Cd2NpMoO8 (Cmmm) by r2SCAN+U => nearest neighbours (Mo–O) 1.85 Å, nearest neighbours (Np–O) 1.91 Å, nearest neighbours (Cd–O) 2.22 Å
Bi$_{2}$LaSb (P4/mmm) by r2SCAN+rVV10 => permittivity at 633 nm (ε1) -16, permittivity at 633 nm (ε2) 25
Bi$_{2}$OSr$_{3}$ (Pbam) by r2SCAN+rVV10 => states at the Fermi level 0.050 per eV per atom
AlHfMg$_{14}$ (Amm2) by r2SCAN => width of hyperbolic range 0.00 eV, mean interband ε2 from 800 to 2500 nm 77
Au$_{14}$CuMg (P4/mmm) by r2SCAN => states at the Fermi level 0.27 per eV per atom
Cl$_{6}$Cs$_{2}$InTl (Fm$\bar{3}$m) by r2SCAN+rVV10 => electron effective mass 0.39 m_e
AgCu$_{6}$Pd (P4/mmm) by r2SCAN => volume 13 Å³/atom
AlSi$_{2}$Ta$_{5}$ (I4/mcm) by r2SCAN => resistivity times mean free path along worst axis 38.9 ×10⁻¹⁶ Ω m²